Simulation summary

Task: estimate the optB88-vdW result for NaAl11N12 (R3) (far pair) (remark: doubtful: a missing or small moment may come from starting with too little spin, or none).
Answer: max. atomic spin moment m_s 0.000 μ_B